r2SCAN+rVV10 run on fluorinated α-Al2O3(0001) with 15.3 F/nm², ligand transfer F* + Hacac → acac* + HF, which hands acac to a top Al atom (originally bonded to 3 O and 3 F), 1.37 nm² supercell (remark: the saddle may be that of another motion) finished: r(O-Al) at the TS, bond formed = 1.84 Å, r(H-F) at the TS, bond formed = 0.96 Å, r(H-O) at the TS, bond broken = 2.44 Å, lower bound for the TS imaginary mode (magnitude) = 124 cm-1